DFT results

At the r2SCAN+D3(BJ) level, MnC₂O₆ [P2₁/c, no. 14] ((001) in-plane biaxial strain of +1.2%) shows a theoretical VBM–CBM gap of 2.13 eV.